First-principles data

formula  space group  case  functional  remark  result
baddeleyite-type hafnium(IV) oxide  -  Te substitutional on O, 3-fold Hf-coordinated O site, mean distance 2.08 Å, total magnetic moment 0 μB for q = 0 and 1 μB for q = -1  r2SCAN meta-GGA  such values missed their lab check  reorganisation energy λ for q = 0, starting at the q = -1 equilibrium geometry 0.80 eV; S_HR in charge state 0, from the geometry of charge state -1 22; effective phonon energy ħΩ in charge state 0, along the 0/-1 configuration coordinate 28 meV; effective phonon energy ħΩ in charge state -1, along the 0/-1 configuration coordinate 23 meV
elemental silicon  -  Mn interstitial, μ_tot(q = +1) = 4 μB, μ_tot(q = 0) = 3 μB  r2SCAN meta-GGA  such values missed their lab check  reorganisation energy λ for q = +1, starting at the q = 0 equilibrium geometry 0.07 eV; S_HR in charge state +1, from the geometry of charge state 0 3.4; effective phonon energy ħΩ in charge state +1, along the +1/0 configuration coordinate 22 meV; reorganisation energy λ for q = 0, starting at the q = +1 equilibrium geometry 0.07 eV; S_HR in charge state 0, from the geometry of charge state +1 3.2; effective phonon energy ħΩ in charge state 0, along the +1/0 configuration coordinate 22 meV
indium gallium zinc oxide  P2/m, No. 10  vacancy-Li pair (V_O–Li_Zn), with an ordered cation distribution, O site with local environment 3 In + 1 Zn, mean neighbour distance 2.12 Å, net spin moment 0 μB when the charge is +1 and 1 μB when it is 0, in a metastable geometry when it is +1  HISS  one charge is never the lowest (negative U); from an extrapolated curve; such values missed their lab check  reorganisation energy λ for q = 0, starting at the q = +1 equilibrium geometry 0.97 eV; S_HR in charge state 0, from the geometry of charge state +1 39
gallium mononitride  -  Fe substitutional on Ga, μ_tot(q = 0) = 5 μB, μ_tot(q = -1) = 4 μB  r2SCAN meta-GGA  one charge would lose its carrier to a band; this level is far from its measurements; such values missed their lab check  reorganisation energy λ for q = 0, starting at the q = -1 equilibrium geometry 0.46 eV; S_HR in charge state 0, from the geometry of charge state -1 6.6; effective phonon energy ħΩ in charge state 0, along the 0/-1 configuration coordinate 63 meV; reorganisation energy λ for q = -1, starting at the q = 0 equilibrium geometry 0.43 eV; S_HR in charge state -1, from the geometry of charge state 0 6.4; effective phonon energy ħΩ in charge state -1, along the 0/-1 configuration coordinate 60 meV
α-quartz SiO2  P3221  Se on O's site, net spin 2 μB at charge +2 and 1 μB at charge +1, in a metastable form at charge +2  HSE06 hybrid DFT  such values missed their lab check  reorganisation energy λ for q = +1, starting at the q = +2 equilibrium geometry 1.76 eV
4H-carborundum  P6_3mc, No. 186  O substitutional on C, cubic-like C lattice site (k), N↑ − N↓ = 1 at charge +1 and 0 at charge 0 (moments in μB), local-minimum but not lowest-energy structure at charge +1  HSE06 hybrid DFT  such values missed their lab check  reorganisation energy λ for q = +1, starting at the q = 0 equilibrium geometry 1.48 eV; S_HR in charge state +1, from the geometry of charge state 0 39; effective phonon energy ħΩ in charge state +1, along the +1/0 configuration coordinate 36 meV; reorganisation energy λ for q = 0, starting at the q = +1 equilibrium geometry 0.45 eV; S_HR in charge state 0, from the geometry of charge state +1 11; effective phonon energy ħΩ in charge state 0, along the +1/0 configuration coordinate 34 meV
beta-trisilicon tetranitride  -  Y substitutional on Si, μ_tot(q = +1) = 2 μB, μ_tot(q = 0) = 1 μB  DD-r2SCAN  it has rearranged away from the named sites; such values missed their lab check  reorganisation energy λ for q = +1, starting at the q = 0 equilibrium geometry 0.81 eV; S_HR in charge state +1, from the geometry of charge state 0 13; effective phonon energy ħΩ in charge state +1, along the +1/0 configuration coordinate 51 meV; reorganisation energy λ for q = 0, starting at the q = +1 equilibrium geometry 1.01 eV; S_HR in charge state 0, from the geometry of charge state +1 15; effective phonon energy ħΩ in charge state 0, along the +1/0 configuration coordinate 58 meV
corundum (aluminum(III) oxide)  -  Br substitutional on O, net spin moment: 1 μB for charge +2, 0 μB for charge +1, metastable defect configuration for charge +1  HISS  one charge is never the lowest (negative U); such values missed their lab check  reorganisation energy λ for q = +2, starting at the q = +1 equilibrium geometry 1.36 eV; S_HR in charge state +2, from the geometry of charge state +1 24; effective phonon energy ħΩ in charge state +2, along the +2/+1 configuration coordinate 48 meV; reorganisation energy λ for q = +1, starting at the q = +2 equilibrium geometry 1.56 eV; S_HR in charge state +1, from the geometry of charge state +2 26; effective phonon energy ħΩ in charge state +1, along the +2/+1 configuration coordinate 53 meV
monoclinic zirconium(IV) oxide  -  Cr substitutional on Zr, μ_tot(q = 0) = 2 μB, μ_tot(q = -1) = 3 μB  HISS  such values missed their lab check  reorganisation energy λ for q = 0, starting at the q = -1 equilibrium geometry 1.18 eV; S_HR in charge state 0, from the geometry of charge state -1 22; effective phonon energy ħΩ in charge state 0, along the 0/-1 configuration coordinate 48 meV; reorganisation energy λ for q = -1, starting at the q = 0 equilibrium geometry 1.45 eV; S_HR in charge state -1, from the geometry of charge state 0 30; effective phonon energy ħΩ in charge state -1, along the 0/-1 configuration coordinate 44 meV